Computed values

Calculations on pašavaite (Pd₃Pb₂Te₂) with DFT (r2SCAN) yield a tellurium electric field gradient (Vzz) of 6.07 ×10²¹ V/m² and an asymmetry parameter of the electric field gradient at Te of 0.77.
With DFT (r2SCAN), we obtain for CaPtAuSb₂ in P2₁/m, no. 11 a calcium electric field gradient (Vzz) of 0.22 ×10²¹ V/m², an asymmetry parameter of the electric field gradient at Ca of 0.85, a magnitude of the Ca quadrupole coupling constant of 0.215 MHz and a highest NQR transition frequency for Ca of 0.043 MHz.
With DFT (r2SCAN), we obtain for Ca₂RhO₄ in Pbam, no. 55 a calcium electric field gradient (Vzz) of 3.60 ×10²¹ V/m², an asymmetry parameter of the electric field gradient at Ca of 0.73, a magnitude of the Ca quadrupole coupling constant of 3.55 MHz, a highest NQR transition frequency for Ca of 0.718 MHz, a rhodium electric field gradient (Vzz) of -1.14 ×10²¹ V/m² and an asymmetry parameter of the electric field gradient at Rh of 0.58.
Calculations on Y₂Pd₂B₂CN in P4mm, no. 99 with DFT (r2SCAN) yield a carbon electric field gradient (Vzz) of -2.88 ×10²¹ V/m², an asymmetry parameter of the electric field gradient at C of 0.00, a nitrogen electric field gradient (Vzz) of -2.98 ×10²¹ V/m², an asymmetry parameter of the electric field gradient at N of 0.00, a magnitude of the N quadrupole coupling constant of 1.47 MHz and a highest NQR transition frequency for N of 1.11 MHz.
Calculations on Sr3Hf2ZrAs6 in C2/m with DFT (r2SCAN) yield a hafnium electric field gradient (Vzz) of -4.11 ×10²¹ V/m², an asymmetry parameter of the electric field gradient at Hf of 0.00, a magnitude of the Hf quadrupole coupling constant of 335 MHz, a highest NQR transition frequency for Hf of 71.7 MHz, a zirconium electric field gradient (Vzz) of -1.62 ×10²¹ V/m² and an asymmetry parameter of the electric field gradient at Zr of 0.04.
With r²SCAN+U, we obtain for MnRhAsO6 in P-31c a manganese electric field gradient (Vzz) of 0.03 ×10²¹ V/m², an arsenic electric field gradient (Vzz) of 1.99 ×10²¹ V/m², an asymmetry parameter of the electric field gradient at As of 0.00, a magnitude of the As quadrupole coupling constant of 15.0 MHz, a highest NQR transition frequency for As of 7.48 MHz and an oxygen electric field gradient (Vzz) of -11.1 ×10²¹ V/m².
With DFT (r2SCAN), we obtain for SrB2Se4 in Cc a strontium electric field gradient (Vzz) of -3.34 ×10²¹ V/m², an asymmetry parameter of the electric field gradient at Sr of 0.77, a magnitude of the Sr quadrupole coupling constant of 24.6 MHz and a highest NQR transition frequency for Sr of 3.90 MHz.
With r²SCAN+rVV10, we obtain for La₄SnSbSe₂ in P2/m, no. 10 a tin electric field gradient (Vzz) of 0.78 ×10²¹ V/m², an asymmetry parameter of the electric field gradient at Sn of 0.43, an antimony electric field gradient (Vzz) of 2.49 ×10²¹ V/m², an asymmetry parameter of the electric field gradient at Sb of 0.52, a magnitude of the Sb quadrupole coupling constant of 32.6 MHz and a highest NQR transition frequency for Sb of 9.34 MHz.